Computed values

When a free pair of neutral manganese and tantalum atoms (lowest electronic state found, spin-unrestricted) is calculated with scalar-relativistic r2SCAN, the expectation value of S² at a separation of 1.3 Å is 0.20, the expectation value of S² at a separation of 1.4 Å is 0.13, the expectation value of S² at a separation of 1.5 Å is 0.01, the expectation value of S² at a separation of 1.6 Å is 0.00, the expectation value of S² at a separation of 1.8 Å is 1.51 and the expectation value of S² at a separation of 2 Å is 2.85.